columbite titania (uniaxial strain ∥ [010]: +1.2%) was studied in PBEsol+U, where its energy relative to the unstrained structure equals 0.947 meV atom⁻¹ and its applied uniaxial stress (σ > 0 for tension) equals 2.610 GPa.